Computed values

formula  symmetry  method  result
RbPt2In3  P4/nmm  r²SCAN+rVV10  ρ 9.07 g/cm^3; cohesive energy Ec 3.96 eV per atom; DOS at EF 0.37 per eV per atom
RbKPbSnBr₂Cl₄  P-1  r²SCAN+rVV10  ρ 3.82 g/cm^3; cohesive energy Ec 3.25 eV per atom
HfTi₃Si₄  Pm  DFT (r2SCAN)  ρ 5.88 g/cm^3; decomposition energy (negative if stable) 16 meV atom⁻¹; cohesive energy Ec 5.69 eV per atom; DOS at EF 0.24 per eV per atom
KNi₄P₃  P4/mmm  DFT (r2SCAN)  ρ 4.84 g/cm^3; decomposition energy (negative if stable) 30 meV atom⁻¹; cohesive energy Ec 4.24 eV per atom; DOS at EF 0.62 per eV per atom
Nb8Fe13Si3  P-3m1  DFT (r2SCAN)  ρ 7.97 g/cm^3; decomposition energy (negative if stable) 1 meV atom⁻¹; cohesive energy Ec 5.52 eV per atom; DOS at EF 0.93 per eV per atom
HgCdAl₄Te₈  C2  r²SCAN+rVV10  ρ 5.34 g/cm^3; decomposition energy (negative if stable) 14 meV atom⁻¹; cohesive energy Ec 3.12 eV per atom
Cd₃BeTe₄  Pmn2₁  r²SCAN+rVV10  ρ 5.73 g/cm^3; decomposition energy (negative if stable) 14 meV atom⁻¹; cohesive energy Ec 2.73 eV per atom
CaSi₂Se₅  Pbam  DFT (r2SCAN)  ρ 3.54 g/cm^3; cohesive energy Ec 3.95 eV per atom